[PBEsol] tetragonal Cr5S4 (space group I4/m, tetragonal), at the lattice parameters of V5S4: density of states within about 0.2 eV of the Fermi level = 1.102 states/eV per atom, spin polarisation near the Fermi level = 23.87 %, largest spin moment on one atom = 0.493 μB
[r²SCAN] tetragonal CaAg5Si (space group P4/mmm, tetragonal): density of states within about 0.2 eV of the Fermi level = 0.314 states/eV per atom
[r²SCAN] tetragonal Sc2RuSn (space group P4/mmm, tetragonal): density of states within about 0.2 eV of the Fermi level = 0.319 states/eV per atom, mean Fermi velocity = 5.093 10⁵ m/s, Drude plasma energy (mean over directions) = 4.001 eV, Drude plasma energy (in the basal plane) = 3.847 eV, Drude plasma energy (along c) = 4.293 eV, resistivity times mean free path, ρλ (mean over directions) = 21.90 10⁻¹⁶ Ω m²
[r²SCAN] tetragonal HfAu2Cu (space group P4/mmm, tetragonal): density of states within about 0.2 eV of the Fermi level = 0.609 states/eV per atom, mean Fermi velocity = 4.733 10⁵ m/s
[PBEsol] triclinic Ti4Ta4CrMo (space group P-1, triclinic): density of states within about 0.2 eV of the Fermi level = 1.255 states/eV per atom
[LDA+SOC] cubic ZrWV4 (space group F-43m, cubic): density of states within about 0.2 eV of the Fermi level = 1.425 states/eV per atom
[SCAN] VFe3 (space group Pm-3m) (remark: doubtful): density of states within about 0.2 eV of the Fermi level = 0.937 states/eV per atom, mean Fermi velocity = 2.305 10⁵ m/s, spin polarisation near the Fermi level = -93.22 %, largest spin moment on one atom = 2.318 μB
[TM] cubic MgYCu2 (space group Fm-3m, cubic), at the lattice parameters of MgYAu2: density of states within about 0.2 eV of the Fermi level = 0.856 states/eV per atom, mean Fermi velocity = 4.375 10⁵ m/s
[PBEsol] MgYPdGa (space group F-43m): density of states within about 0.2 eV of the Fermi level = 0.495 states/eV per atom, mean Fermi velocity = 6.311 10⁵ m/s, shear modulus (Hill average) = 28.28 GPa, Young's modulus (Hill average) = 76.24 GPa, elastic constant C11 = 107.1 GPa, elastic constant C12 = 71.79 GPa
[PBEsol] Ba2FeInO6 (space group Fm-3m) (remark: not the ground state): density of states within about 0.2 eV of the Fermi level = 0.134 states/eV per atom, spin polarisation near the Fermi level = -64.78 %, shear modulus (Hill average) = 82.49 GPa, Young's modulus (Hill average) = 208.8 GPa, elastic constant C11 = 258.6 GPa, elastic constant C12 = 93.63 GPa
[PBEsol] LuPt3B (space group P4mm): density of states within about 0.2 eV of the Fermi level = 0.197 states/eV per atom, shear modulus (Hill average) = 56.86 GPa, Young's modulus (Hill average) = 156.4 GPa, elastic constant C11 = 284.8 GPa, elastic constant C12 = 170.3 GPa, elastic constant C13 = 178.4 GPa
[MS-PBEl] tetragonal CaAgMgSi2 (space group I-4m2, tetragonal): density of states within about 0.2 eV of the Fermi level = 0.191 states/eV per atom
[AM05] orthorhombic Hf4NiZn (space group Cmmm, orthorhombic), at the lattice parameters of Hf4PdZn: density of states within about 0.2 eV of the Fermi level = 0.572 states/eV per atom
[PBEsol] tetragonal MgZrZn2 (space group P4/mmm, tetragonal): density of states within about 0.2 eV of the Fermi level = 0.518 states/eV per atom, mean Fermi velocity = 5.122 10⁵ m/s, shear modulus (Hill average) = 40.87 GPa, Young's modulus (Hill average) = 104.9 GPa, elastic constant C11 = 110.1 GPa, elastic constant C12 = 67.17 GPa
[HSE06] monoclinic Ti2NbV2Fe (space group C2/m, monoclinic) (remark: doubtful: the average over energy may be far from the value at the Fermi level itself, and can even change the other way): density of states within about 0.2 eV of the Fermi level = 0.460 states/eV per atom
[PBEsol] tetragonal CaTi2Pt2 (space group I4/mmm, tetragonal), at the lattice parameters of CaZr2Pt2: density of states within about 0.2 eV of the Fermi level = 0.690 states/eV per atom